Calculated properties

PET-OMAD-S (machine-learned potential) run on scandium orthoaluminate [No. 155] finished: min. optical phonon freq. at Γ (imag. as negative) = 208.6 cm^-1, orientation-averaged phonon thermal conductivity at 300 K = 10.55 W/(m K), lattice thermal conductivity κ_⊥ (normal to c) at 300 K = 11.21 W/(m K), c-axis component of the lattice thermal conductivity tensor at 300 K = 9.251 W/(m K), average lattice thermal conductivity of the isotopically pure crystal at 300 K = 10.56 W/(m K)
PET-MAD-S 1.6 (machine-learned potential) run on ScAlN2 [P-4m2], at 3 GPa finished: orientation-averaged phonon thermal conductivity at 300 K = 93.44 W/(m K), lattice thermal conductivity κ_⊥ (normal to c) at 300 K = 105.9 W/(m K), c-axis component of the lattice thermal conductivity tensor at 300 K = 68.56 W/(m K), average lattice thermal conductivity of the isotopically pure crystal at 300 K = 93.51 W/(m K)